First-principles data

| compound | symmetry | case | method | V/N [Å³ per atom] |
|---|---|---|---|---|
| monoclinic Sn3SiGe4 | Cm | at 1 GPa | PET-OMAD-S (machine-learned potential) | 26.2 |
| Cs2PtCl2Br2 | Pmm2 | - | vdW-DF3-opt2 | 37.5 |
| tetragonal Mg3Pd2Cu | P4/mmm | - | PBEsol | 15.4 |
| YAgGe | P63mc | - | HSE06 | 21.1 |
| tetragonal VMnGa | I4mm | - | r2SCAN | 12.5 |
| rhombohedral Ga7As3Sb4 | R3m | - | LDA | 25.7 |
| trigonal ScAlN2 | P3m1 | at 2.5 GPa | PET-OMat-S (machine-learned potential) | 12.4 |
| SnSi4 | I-4m2 | - | PET-OMat-S (machine-learned potential) | 23.1 |
| orthorhombic MoGeSi | F222 | - | SevenNet-l3i5 (machine-learned potential) | 14.6 |
| rhombohedral GaPTe2 | R-3m | - | r2SCAN | 24.4 |
| tetragonal SrPtGe3 | I4mm | - | r2SCAN | 20.6 |
| monoclinic InSeS | P2_1/c | - | PBEsol | 25.6 |